First-principles data

The reaction Ru(EtCp)2 → C14H17Ru* + H* (by C-H scission; Ru(EtCp)2 = bis(ethylcyclopentadienyl)ruthenium) at a full inhibitor layer of ethanol (bound by EtOH → C2H5O* + ½ H2; 5.4 per nm²), less one molecule per cell, on clean (0001) surface of cobalt (1.47 nm² cell) was studied in r2SCAN+rVV10 (remark: an unconfirmed saddle; the reference layer relaxed to a lower form), where its Bader charge on the reacting Co atom in the transition state equals 0.10 e, its Bader charge on the reacting C atom in the transition state equals -0.17 e and its Bader charge on the reacting H atom in the transition state equals -0.13 e.

The reaction Ru(tmm)(CO)3 → C7H5O3Ru* + H* (by C-H scission, and then H2O leaves to the gas; Ru(tmm)(CO)3 = tricarbonyl(trimethylenemethane)ruthenium) at a full inhibitor layer of acetylacetone (enol) (bound by Hacac + OH* → C5H7O2* + H2O; 2.8 per nm²) on native oxide of Co metal (wurtzite CoO(0001) model, 5.7 bridging OH groups per nm²) (1.40 nm² cell) was studied in r2SCAN+rVV10, where its Bader charge on the reacting Co atom in the transition state equals 1.23 e, its Bader charge on the reacting O atom in the transition state equals -1.27 e, its Bader charge on the reacting C atom in the transition state equals -0.47 e and its Bader charge on the reacting H atom in the transition state equals 0.56 e.